Simulation summary

1. hexagonal HfSiC2 (P6_3mc): PBEsol bulk modulus B_0 171 GPa
2. tetragonal MgZnRh2N2 (P4/mmm): PBEsol bulk modulus B_0 173 GPa
3. rhombohedral SrCaSbI (R3m): PET-OMAD-S (machine-learned potential) bulk modulus B_0 24 GPa
4. AlSiS3 (C2/m): PET-MAD-S 1.6+D3(BJ) (machine-learned potential) (remark: doubtful: it relaxed to a cell whose proportions differ from the given one's by over 8%) bulk modulus B_0 34 GPa